Calculations on N-site P (site 6 of 6) in HfZr4NbN6 (P3m1) (site fraction 1/18) with PBEsol yield an energy of substitution of 2.72 eV.